Simulation summary

* amorphous InGaZnO4 of low density (4.75 g/cm³), O atom (of a hydroxyl; neighbours Zn at 1.90 Å (which has 4 O), In at 2.15 Å (5 O); H at 0.989 Å; 0.99 Å from the defect) at interstitial H (charge -1; as a hydroxyl; nearest metals Zn at 2.6 Å, In at 2.8 Å, In at 2.8 Å, Zn at 2.9 Å and Zn at 3.1 Å): HSE06 ΔSCF on r2SCAN geometries (remark: a learned potential made the glass; it may ionize in a larger cell; metals trap two of the electrons, and in HSE06 such forms are almost never as stable as charge +1; without the cell's charged background, about 0.2 eV higher per unit of positive charge) EB(O 1s) − ⟨EB(O 1s, defect-free film)⟩ -0.02 eV
* Mo (molybdenum) (space group Im-3m), [01-1]-oriented step edge, as found on vicinal surfaces inclined toward (111), on the (211) face, obtained from the unreconstructed stepped (433) surface with single-layer steps and 6.3 Å terraces: PBEsol step relaxation energy per period (unrelaxed minus relaxed) 139 meV, total coordination deficit per step period relative to the terraces (r_cut = 3.25 Å) 1.33, periodicity L along the step direction 4.42 angstrom, step height 1.28 angstrom
* a rearranged form of amorphous Al2O3 with OH, after replacing 3.6 OH per nm² by Cl, 1.11 nm² cell: r2SCAN+rVV10 (remark: a rebuilt layer, which a real surface needn't reach; one patch of a glass that a learned potential made) broken backbonds per supercell 7
* one Sn atom on free-standing pristine hexagonal bilayer SiO2, where it lands, in a periodic sheet of 84 atoms: HSE06+rVV10 on r2SCAN+rVV10 geometries absolute HOMO level on the vacuum scale, atom side -4.39 eV, lowest unoccupied molecular orbital (LUMO) energy with respect to the vacuum on the atom's side of the sheet -2.83 eV
* aqueous-phase reaction of F⁻ with Si(GeH3)2(OH)-H (SiGe cluster model) that breaks the Si-H bond, explicit solvation by 3 further H2O, 1 mol dm⁻³ etchant, by an associative mechanism: ωB97M-V/SMD//B3LYP-D4 (remark: this method missed its lab check; rough, as its top isn't a saddle) ΔG‡ component at 25 °C from the electronic energy in vacuum -35.7 kJ/mol, contribution of implicit solvation to the free energy of activation at 25 °C 64.0 kJ/mol, ZPE part of the Gibbs barrier (25 °C) -1.2 kJ/mol, thermal enthalpy contribution to the Gibbs free energy of activation at 25 °C -3.9 kJ/mol, −TΔS contribution to ΔG‡ at 25 °C 64.8 kJ/mol
* Si(111) with a full layer of H, one on each top Si atom, etch step (*Si)3SiH + HF(g) + H2O(g) → (*Si)3SiF + H2(g) + H2O(g) (HF replacing H, with H2O as the proton's relay), lateral cell area of 1.15 nm²: r2SCAN+rVV10 new silicon–fluorine bond length in the product 1.62 angstrom
* amorphous ternary oxide containing indium and gallium in a mole ratio of 1 to 1, Ga atom (bonded to 5 O; 3.62 Å from the defect) at an O vacancy (charge +2; the missing O was bonded to 1 In and 2 Ga; nearest metals Ga at 1.9 Å, In at 2.5 Å, Ga at 2.7 Å, In at 3.4 Å and Ga at 3.5 Å): r2SCAN (remark: not checked against measurements; a learned potential made the glass; includes a lasting rearrangement of the glass; without the cell's charged background, about 0.2 eV higher per unit of positive charge; with the core hole its sign may differ) initial-state Ga 1s core-level binding energy shift relative to the Ga average in the defect-free film -0.29 eV, initial-state gallium 1s core-electron binding energy minus that of the same atom without the defect -0.11 eV
* Ce-alloyed polar Pca2₁ ZrO2 with Ce on 6.25% of cation sites, (001) thin film, +1% epitaxial strain, one Zr30Ce2O64 SQS supercell, lowest unconstrained path found for ferroelectric switching of 32 f.u.: r2SCAN+rVV10 transition-state volume per cation 34.93 Å3, calculated band gap (at the transition state) 2.58 eV
* gaseous InMe2I⁺, doublet, cation of: iododimethylindium: ωB97X-D3(BJ) Hirshfeld charge on In 0.73 e, Hirshfeld partial charge on each Me ligand -0.04 e, Hirshfeld charge on I 0.34 e, Hirshfeld spin density on In 0.01, Hirshfeld spin population of each methyl group bound to the central atom 0.01, Hirshfeld spin density on I 0.96
* an O vacancy with added F near the interface of amorphous Al2O3 on amorphous SiO2, 0.6 Å into the amorphous Al2O3 from interface 1: r2SCAN (remark: one site in one model; includes a wider rearrangement of the stack; an unsure charge correction; not checked against measurements) binding energy versus interstitial F 4.7 Å into amorphous SiO2, positive if bound, EF at the center of the a-Al2O3 band gap 3.56 eV
* the gas-phase dissociative ionization e⁻ + BH(OH)2 → BH(OH)⁺ + OH + 2 e⁻: r2SCAN-D4//ωB97X-D3(BJ) (remark: not checked against measurements) thermochemical threshold at 0 K 13.28 eV
* near-interface O dangling bond bonded to two Hf for a-HfO2 on 1L-WS2, 1.2 Å into the a-HfO2 from interface 1: HSE06+D3(BJ) (remark: one site in one model) total spin magnetisation in charge state 0 1 μ_B, minimum bond length at the O atom (O–Hf bond), charge state 0 2.076 angstrom, IAO charge of the O atom, charge state 0 -0.52 e, maximum Hirshfeld spin moment on a single atom (O), charge state 0 0.71 μ_B
* the gas-phase ion-pair formation e⁻ + PtF5 → PtF4⁺ + F⁻ + e⁻: PBE0-D3(BJ)//ωB97X-D3(BJ) (remark: not checked against measurements) thermochemical threshold at 0 K 10.52 eV
* Σ25 (534)[11-2] symmetric tilt grain boundary in fcc Cu: r2SCAN minimum Cu-Cu distance 2.35 angstrom
* cleavage of the Hf–O bond of the hafnium silicate cluster model Hf(OH)3-OSi(OH)3 by HF2⁻ in water, 3 additional explicit water molecules, 1 M etchant, pathway in which the metal first binds the incoming group: ωB97M-V/SMD//B3LYP-D4 (remark: this method missed its lab check; no saddle was found, so a constrained structure stands in for it; includes the metal's uptake of water; the metal may hold too few waters; forms with a further bridge, which can be much lower, were left out) relative Gibbs energy of TS4 (Hf-O bond breaking, 25 °C, separated reactants set to zero) -60.0 kJ/mol
* CsCl-type LuHg (space group Pm-3m), at the r2SCAN equilibrium geometry: LAK + Boltzmann transport with a constant mean free path (remark: not checked against measurements) three-axis-averaged transverse orbital Δρ/ρ(0) at Bℓ = 100 T nm (ℓ the mean free path) 1.1 %, three-axis-averaged transverse orbital Δρ/ρ(0) at Bℓ = 1000 T nm (ℓ the mean free path) 24 %, longitudinal orbital magnetoresistance Δρ/ρ at Bℓ = 100 T nm, averaged over three axes 0.19 %, longitudinal orbital magnetoresistance Δρ/ρ at Bℓ = 1000 T nm, averaged over three axes 3.6 %
* the gas-phase dissociative electron attachment e⁻ + IrI(CO) → Ir(CO) + I⁻: ωB97M-V//ωB97X-D3(BJ) (remark: not checked against measurements; a ground state's spin is unsure) thermochemical threshold at 0 K -0.59 eV
* Al3Sc (scandium trialuminide) (space group Pm-3m), Cu(Al) defect: r2SCAN Bader charge on Cu -0.93 e, Cu site moment, m(Cu) 0.0 μ_B, defect relaxation volume -3.6 Å3, shortest copper-aluminum distance 2.82 angstrom, shortest copper-scandium distance 2.92 angstrom
* gas-phase dissociative ionization e⁻ + MoCp(allyl)(CO)2 → MoCp(allyl)(CO) + CO⁺ + 2 e⁻: PBE0-D3(BJ)//ωB97X-D3(BJ) (remark: not checked against measurements; a ground state's spin is unsure) thermochemical threshold at 0 K 16.23 eV
* hydroxylated β-Ga2O3(010), with 5.8 terminal OH and 5.8 bridging OH per nm², reaction O-H* + SnI4 → O-SnI3* + HI (first ligand exchange), 1.37 nm² cell: transition-state theory on rev-vdW-DF2//r2SCAN+rVV10 (remark: r2SCAN+rVV10 missed its lab check on barriers; a higher saddle may lie on the way; the products lie above the transition state) log10(k/s⁻¹) from an intermediate at 400 °C 7.7
* single gas-phase pair of neutral Ti and Mn atoms, lowest state found, referenced to the free atoms: scalar-relativistic MP2 (remark: not checked against measurements; far from CCSD(T), as second order isn't enough) interatomic potential at 1 Å 45.36 eV, interatomic potential at 1.1 Å 21.53 eV, interatomic potential at 1.2 Å 6.611 eV
* neodymium-doped Hf0.5Zr0.5O2, antipolar orthorhombic phase (Pbca), 12.5% of cation sites doped, 3.12% of oxygen sites vacant as compensation, stress-free, Hf14Zr14Nd4O62 SQS supercell, one configuration: HSE06 on r2SCAN+rVV10 geometries (remark: not checked against measurements; 4f levels left out) highest occupied level relative to that of the polar Pca2_1 phase, aligned at the anions -0.03 eV, anion-aligned conduction band edge, with the polar Pca21 phase's conduction band edge as zero -0.01 eV
* HfCuGa (space group P63/mmc), at the r2SCAN equilibrium geometry: LAK + Boltzmann transport with a constant relaxation time (remark: the same calculation in r2SCAN missed its lab check on Hall coefficients for a constant mean free path; the lattice has imaginary phonons at 295 K in one or more functionals) weak-field ordinary Hall coefficient at 295 K with the magnetic field along the a axis 0.310 ×10⁻¹⁰ m³/C, RH (ordinary, B → 0, B ∥ c, T = 295 K, negative if electron-like) 4.99 ×10⁻¹⁰ m³/C, orientation-averaged normal Hall coefficient at 295 K (low field, negative for n-type conduction) 1.87 ×10⁻¹⁰ m³/C
* CH2CH* → CH2C* + H* on the Si/Ti-terminated C54-TiSi2(131) surface (lattice parameters a < b < c): r2SCAN+rVV10//rev-vdW-DF2 (remark: not checked against measurements) reaction energy at infinite separation of the adsorbed species 0.28 eV
* O vacancy near the interface of nitrided SiO2 on Si(001), 0.2 Å into the amorphous SiO2 from interface 1, total charge 0, reaction: Si-Si + H2 → Si-H + H-Si: HISS (remark: one path at one site in one model; an end point may not be fully relaxed; more than one step, with one saddle converged; not checked against measurements) activation energy of the reverse reaction 2.14 eV
* isolated Cu atom adsorbed on Ir(111) covered by two pseudomorphic Ru overlayers: r2SCAN+rVV10 (remark: the program warned about an electronic state; the added element's arrangement is assumed) d_min(adatom–Ru) at the lowest-energy adsorption site 2.49 angstrom, vertical adatom height in the most favourable adsorption site, referenced to the clean surface's outermost atom 1.89 angstrom, atoms-in-molecules (AIM) charge at the lowest-energy site 0.05 e, absolute value of the Hirshfeld-projected spin moment on the adatom, most stable site 0.00 μ_B
* bare Co(0001) versus amorphous SiO2 with 4.1 OH per nm², initial uptake of MoCl5 after the inhibitor 3-hexyne (100 Pa; a layer with a one-molecule gap in each cell wherever it stays), precursor at 10 Pa: transition-state theory on r2SCAN+rVV10 (no better than guessing on published processes) (remark: this method missed its lab check on sticking probabilities; first steps on ideal surfaces, not a film's selectivity; one patch of a glass that a learned potential made; the slab has a lower form; this approach missed its lab check on selectivity; uptake on Co(0001) may be too high; uptake on SiO2 may be too low) orders of magnitude by which uptake on Co(0001) is faster than on SiO2 at 250 °C 1.0, orders of magnitude by which uptake on Co(0001) is faster than on SiO2 at 400 °C 1.8, orders of magnitude by which uptake on Co(0001) is faster than on SiO2 at 550 °C 2.2
* (0001)-oriented wurtzite AlN between short-circuited tantalum-terminated TaC(111) electrodes, 8 cation layers thick, rock-salt TaC strained to match the film, abrupt interfaces, single domain: PBEsol with a finer k-mesh on r2SCAN+rVV10 geometries (remark: the same calculation in HSE06 missed its lab check) electron barrier height for polarization directed away from the interface 2.23 eV, n-type Schottky barrier with polarisation pointing towards the interface 1.45 eV, Φp (P pointing away from the interface) 1.97 eV, Schottky barrier for holes ΦBp (P toward the contact) 2.75 eV
* gaseous Ir(C5Me5)(cod), name: (1,5-cyclooctadiene)(pentamethylcyclopentadienyl)iridium: binary-encounter-Bethe (BEB) theory on Hartree-Fock orbitals with an ωB97M-V threshold (remark: not checked against measurements; Hartree-Fock's electronic state may differ from DFT's) total EI cross section (50 eV) 46.6 Å², total EI cross section (70 eV) 49.3 Å², total EI cross section (100 eV) 48.0 Å², total EI cross section (200 eV) 38.1 Å², total EI cross section (500 eV) 22.3 Å², total EI cross section (1000 eV) 13.5 Å²
* SiHF* → SiH* + F* on Co/Si-terminated CoSi(100): rev-vdW-DF2 (remark: this method missed its lab check) forward activation barrier from the adsorbed reactant 0.58 eV
* α-quartz SiO2(0001) with 9.7 geminal silanols per nm², surface O atom (bonded to Si, and to Hf of the adsorbate; accepting an H bond from O; 0.4 Å above the adsorbate-free surface's top heavy atom) beside reacted HfCp(NMe2)3 (turned into C11H25HfN3 (with H2 from the slab, on O)), coverage 0.70 per nm²: HSE06 ΔSCF on r2SCAN+rVV10 geometries (remark: its lab check passed, but had no case like this; other products may be lower) O 1s core-electron binding energy (CEBE) from the adsorbate-free substrate's vacuum level on a scale anchored to one measured line 536.50 eV, O 1s core-level shift with respect to the substrate line -1.49 eV
* gaseous bis(acetylacetonato)platinum (Pt(acac)2), C atom (bonded to O and 2 C; one of 4 alike), isolated molecule: r2SCAN ΔSCF on r2SCAN+rVV10 geometries (remark: its lab check passed, but lacked some of these elements) carbon 1s ionisation energy referred to the vacuum level and calibrated against one measured line 291.97 eV, C 1s core-level shift with respect to C bound to 4 H atoms in gaseous CH4 1.13 eV, C 1s initial-state shift vs. C bound to 4 H in CH4(g) 2.90 eV, final-state term of ΔBE(C 1s) vs. gas-phase CH4 (reference C bonded to 4 H) -1.77 eV